Formula, Case, Method, Remark, Isotropic ⁶⁹Ga hyperfine coupling a [MHz], Axial ⁶⁹Ga hyperfine coupling b (A∥ = a + 2b) [MHz]
wurtzite gallium nitride, "Zn_{Ga}–Mn_{Ga} complex, charge -1, spin 2, about Cs symmetry, nucleus: Ga with 4 N at 1.92 to 1.96 Å, 3.16 Å from the atom with the most spin, mean of 2 alike", HSE06, the isotropic part lacks core polarization, 10.1, 0.73